Calculated properties

1. CaTi2Ir3 in P4/mmm, (101) surface, 8.7 Å film: PBEsol DOS near E_F (about ±0.2 eV) 0.614 states/eV per atom